| Formula | System | Method | Shortest H–Rh bond length between adsorbate and surface [Å] |
|---|---|---|---|
| H adatom on Rh(111) already carrying 4.0 Cl atoms/nm² | A = 1.01 nm² | rev-vdW-DF2 | 1.83 |